Within r2SCAN+rVV10, HfCp2Me2 adsorbed on bare Co(0001) (coverage 1.19 per nm², intact) (remark: this method missed its lab check) is found to have an E_ads (negative for stable adsorption) of -1.33 eV.

Within optB88-vdW//rev-vdW-DF2, Ti(CH3NCH2)/Al3Ti(110) (Al-terminated) (remark: the same calculation in rev-vdW-DF2 missed its lab check) is found to have a reaction energy to form it from solid titanium and gaseous CH4, NH3 and H2 of 1.28 eV.

ZrO2:Zn (Pca2₁, 9.38% cation-site substitution, 4.69% of O sites vacant for charge balance) (zero pressure, single Zr29Zn3O61 SQS realization, lowest switching path found with all atoms free to move independently, 32 f.u.) was studied in HSE06 on r2SCAN+rVV10 geometries, where its calculated Eg (at the transition state) equals 4.87 eV.

A surface O atom (bonded to 3 Al, and to Ga of the adsorbate; level with the adsorbate-free surface's top heavy atom; one of 3 alike) beside reacted GaMe3 (split into CH3Ga (on O) and 2 × CH3 (on Al)) on bare α-Al2O3 (0001) substrate (adsorption density 0.73 nm⁻²) was studied in r2SCAN+rVV10 (remark: other products may be lower), where its smallest bond length d(O–Al) equals 1.87 Å, its length of the longest oxygen–aluminum bond equals 2.03 Å and its r(O_surf–Ga_ads) equals 1.96 Å.

Within transition-state theory on optB88-vdW//r2SCAN+rVV10, N,N-dimethylaniline adsorbed on bare TiN(100) slab (cell footprint 1.16 nm², gas pressure set to 10 Pa) (remark: not checked against measurements) is found to have a log10 θeq of the intact molecule at 250 °C, neglecting reactions of -1.6.

Within r2SCAN with HSE06 band edges, Fe on the Si site (Fe_Si) in zinc-blende SiC (Δμi = 0 for all elements, relative to the elemental phases) (remark: not checked against measurements) is found to have a defect formation enthalpy with the Fermi energy at midgap of 3.76 eV and a stable charge state q at midgap EF of 0.00 e.

Within HSE06-D3(BJ) on r2SCAN+rVV10 geometries, a bilayer of WSSe (Se-W-S from the bottom) on WSe2 midway between AbA BcB and AbA CaC stacking (site order bottom to top, uppercase = anion, coherently strained layers) (remark: not checked against measurements; sensitive to the layer spacing, which this method didn't relax) is found to have a ΔE relative to AbA BcB stacking of 26.63 meV per unit cell.

Within r2SCAN + Boltzmann transport, Ni adatom on MnP-type NiSi(010), one per surface cell (114 Å² surface supercell) (remark: this method missed its lab check on pure metals) is found to have a diffusivity of surface scattering, 1 - p (0 if perfectly specular) of 0.598, a resistivity increase due to surface scattering times film thickness, per surface, for thick films, averaged over the direction of current flow of 12.97 μΩ cm nm, a one surface's contribution to (ρ − ρ0)d in a thick film with current along [100] of 10.66 μΩ cm nm, a one surface's contribution to (ρ − ρ0)d in a thick film with current along [001] of 15.28 μΩ cm nm, a diffuse-scattering cross-section of a single defect of 23.4 Å² and a ρt (defective) − ρt (clean), scaled to an areal defect density of 1 nm⁻² of 5.06 μΩ cm nm.

the gas-phase dissociation Mg(NMe2)(OH) → Mg(OH) + NMe2 was studied in CCSD(T)//ωB97X-D3(BJ) (remark: not checked against measurements), where its dissociation energy at 0 K equals 2.94 eV.

Within ωB97X-D3(BJ), gaseous AsHCl2⁻ (doublet, anion of: dichloroarsine) is found to have a r(As-H) of 1.513 Å, a r(As-Cl) (center to ligand) of 2.463 Å, a ∠Cl–As–Cl of 170 ° and a bond angle ∠(Cl–As–H) of 85 °.

a Ga2S3 monolayer (α-In2Se3 prototype) (in a form with sixfold metals and the middle anion moved along a lattice vector, on its own relaxed lattice) was studied in r2SCAN+rVV10 (remark: not checked against measurements), where its E − E_polar equals 80.46 meV per 5-atom cell.

an isolated neutral Sc–Tl atom pair (lowest state found, E_int/Vnn, with Vnn the nuclear repulsion energy) was studied in scalar-relativistic r2SCAN (remark: not checked against measurements), where its screening function at r = 0.7 Å equals 0.0213, its screening function at r = 0.8 Å equals 0.0146 and its screening function at r = 0.9 Å equals 0.0103.

Within optB88-vdW//rev-vdW-DF2, *Si2H6 + *Cl → *SiH3SiH2 + *HCl on MoSi2(10-11) (hexagonal, Si-terminated) (remark: not checked against measurements; a bond is so stretched that an adsorbate may be little more than its pieces) is found to have a reaction energy relative to isolated adsorbed species, without coadsorbate interactions of 0.61 eV.

Within r2SCAN+rVV10, one Rh atom on free-standing monolayer 1H-WS2 with O in place of one S of the upper face (remark: not checked against measurements) is found to have an Eb(top→bottom) through the sheet, referenced to the landing site of 4.48 eV and a crossing barrier from the lower face to the upper face, with the landed adatom as initial state of 4.81 eV.

the aqueous cleavage of the Si-O bond of Si(CH3)2(CH2OC(O)(C(CH3)(=CH2)))-OCH2CH3 by OH⁻ (3 additional explicit water molecules, 1 M etchant, associative mechanism) was studied in ωB97M-V/C-PCM//B3LYP-D4 (remark: this method missed its lab check), where its largest free energy barrier at 25 °C measured from the reactants or any preceding minimum equals 59.1 kJ mol⁻¹ and its base-10 logarithm of the per-bond Eyring rate in s⁻¹ at 25 °C and an etchant concentration of 1 mol L⁻¹ equals 2.4.

the gas-phase ion-pair formation e⁻ + ReO2F → ReOF⁺ + O⁻ + e⁻ was studied in CCSD(T)//ωB97X-D3(BJ) (remark: not checked against measurements; some of this molecule's thresholds have a large triples correction), where its thermodynamic energy threshold E_thr at 0 K equals 14.68 eV.

An inhibitor layer of 2,2,6,6-tetramethyl-3,5-heptanedione (enol) (bound by Hthd → C11H19O2* + ½ H2) on pristine W(110) (A = 1.48 nm² per cell) was studied in optB88-vdW//r2SCAN+rVV10 (remark: r2SCAN+rVV10 missed its lab check on layers' densities and losses; this form may be reached only by further steps), where its reaction energy per added molecule from 0 to 0.7 per nm² equals -3.23 eV, its reaction energy per added molecule from 0.7 to 1.3 per nm² equals -3.38 eV and its reaction energy per added molecule from 1.3 to 2 per nm² equals -0.71 eV.

the gas-phase dissociative electron attachment e⁻ + PPhCl2 → PCl2 + Ph⁻ was studied in r2SCAN-D4//ωB97X-D3(BJ) (remark: not checked against measurements), where its thermodynamic energy threshold E_thr at 0 K equals 2.25 eV.

An In atom (with a share of the trapped electrons; neighbours O at 2.09, 2.11, 2.16 and 2.30 Å; nearest metal In at 2.80 Å; 2.07 Å from the defect) at an O vacancy holding one H (charge -1; as H on metal; the missing O was bonded to 2 In and 1 Zn; nearest metals In at 1.7 Å, In at 2.1 Å, Zn at 2.1 Å, In at 3.4 Å and In at 3.5 Å) in amorphous mixed oxide of indium, gallium and zinc in the atomic proportions 4:2:3 was studied in LAK on r2SCAN geometries (remark: such values missed their lab check, which had only other elements; a learned potential made the glass; metals trap two of the electrons, and in HSE06 such forms are almost never as stable as charge +1), where its ¹¹⁵In quadrupolar coupling constant C_Q equals -215 MHz and its EFG asymmetry parameter η equals 0.49.

zinc blende Al0.83Sc0.17N with Gd on 8.33% of the cation sites (stress-free, one quasi-random Al36Sc8Gd4N48 cell) was studied in r2SCAN+rVV10 (remark: not checked against measurements), where its ΔE vs. wurtzite (B4) equals 83.9 meV per formula unit.

the conversion of H2O and Si(OH)2(GeH3)2 to Si(OH)3(GeH3) and GeH4 in an aqueous medium (undissociated species, c = 1 mol/L, pure H2O as implicit solvent only) was studied in ωB97M-V/C-PCM//B3LYP-D4 (remark: checked against only a few measurements), where its ΔG at 25 °C equals -114.1 kJ mol⁻¹.

Within HSE06-D3(BJ)//r2SCAN+rVV10, the reaction Pb (adatom) + Ge (top layer) → Pb (top layer) + Ge (adatom) (incorporation of an adatom) on clean Si(001)-2×1, with its top layer of Ge (in-plane supercell area of 2.36 nm²) (remark: its k-points omit Γ, so the gap may be too wide) is found to have a calculated gap of the thin slab with its surface states (with Pb as an adatom) of 1.00 eV, a highest occupied level of the slab (with Pb as an adatom, relative to vacuum) of -5.07 eV, a lowest unoccupied level of the slab (with Pb as an adatom, relative to vacuum) of -4.06 eV, a calculated gap of the thin slab with its surface states (with Pb in the top layer, and the Ge atom that it displaced as an adatom nearby) of 1.04 eV, a highest occupied level of the slab (with Pb in the top layer, and the Ge atom that it displaced as an adatom nearby, relative to vacuum) of -5.15 eV and a lowest unoccupied level of the slab (with Pb in the top layer, and the Ge atom that it displaced as an adatom nearby, relative to vacuum) of -4.11 eV.

A N–N defect pair (N_O–N_O) in quartz (SiO2) (space group P3_221) (charge -1, spin 1/2, about C1 symmetry, nucleus: N with 2 Si at 1.67 Å, part of the defect and with the most spin) was studied in DFT-HSE06 (remark: HSE06, which gave the structure, may spread the hole too far), where its atomic p spin population ρp (PAW sphere) equals 0.388 electrons.

Within DFT-r2SCAN, interstitial Ti in wurtzite GaN (space group P63mc) (net spin 0 μB at charge +4 and 1 μB at charge +3) (remark: such values missed their lab check) is found to have a Franck–Condon shift dFC in charge state +4, from the geometry of charge state +3 of 0.62 eV, a Huang–Rhys factor in charge state +4, starting from the geometry of charge state +3 of 16, an effective mode energy in charge state +4, one-dimensional +4/+3 configuration coordinate of 34 meV, a Franck–Condon shift dFC in charge state +3, from the geometry of charge state +4 of 0.70 eV, a Huang–Rhys factor in charge state +3, starting from the geometry of charge state +4 of 18 and an effective mode energy in charge state +3, one-dimensional +4/+3 configuration coordinate of 33 meV.